Simulation summary

r2SCAN meta-GGA predicts that a Ti4SnS8(10-11) slab in R-3m, #166 (top layer 2 S, then Ti2Sn) has an electron work function of 5.0 eV.

HSE06 hybrid DFT gives a (110) slab of Sc2VO4(AsO4) in I-4m2, #119 (top layer 2 O, then ScV, from the bulk band edges) a CBM depth below vacuum of 4.4 eV.

r2SCAN meta-GGA gives an Y2BiWO8(010) slab in Cmmm, #65 (top layer 2 O, then Y2BiWO4) a mean of the two principal surface stresses (tension positive) of 1.0 N/m.

r2SCAN meta-GGA gives Sr3NiRhO6 in R-3c, #167 an average volume per atom of 13 Å³ per atom.

r²SCAN with HSE06 band edges gives As on Zn's site in BaZn2(AsO4)2 in P21/c (site 4e at 0.43 0.08 0.72, in the growth that favours it most) (remark: further charges may be stable) a formation energy (charge +1, Fermi level at VBM) of -1.55 eV.

r2SCAN meta-GGA gives a Ba3CaRuO6(01-12) slab in R-3c, #167 (top layer half a plane of BaCa, then O, from the bulk band edges) an E_vac − E_VBM of 2.3 eV.

r2SCAN meta-GGA predicts that a disordered solid solution of Ir1−xPtx (x = 0.746) in Fm-3m, #225 has a formation energy from the elements of 0.1 eV per atom.

r²SCAN with HSE06 band edges gives interstitial H in GeSi3O8 in P3221 a (+1/-1) defect level above the top of the valence band of 4.59 eV and a (+1/-1) defect level below the bottom of the conduction band of 2.38 eV.

r²SCAN with HSE06 band edges predicts that the point defect N_Te in B3 beryllium telluride has a (0/-1) defect level above the top of the valence band of 0.13 eV and a (0/-1) defect level below the bottom of the conduction band of 2.57 eV.

r²SCAN with HSE06 band edges predicts that the point defect Vac_S in ordered GeSe0.75S0.25 in Pmn2_1, #31 (optimal growth conditions for forming the defect) (remark: further charges may be stable; By its imaginary polar vibration the perfect crystal would distort at 0 K, and these numbers are for the undistorted form) has a defect formation enthalpy with the Fermi energy at midgap of 0.83 eV.

r²SCAN+rVV10 with HSE06 band edges predicts that interstitial H in ScInSe2 in R3m (in the growth that favours it most) has a defect formation enthalpy with the Fermi energy at midgap of 0.78 eV.

HSE06 hybrid DFT predicts that a SrMo3O6(PO4)2(10-1) slab in P2_1/m, #11 (top layer O, then MoO3, from the bulk band edges) has an E_vac − E_VBM of 6.0 eV.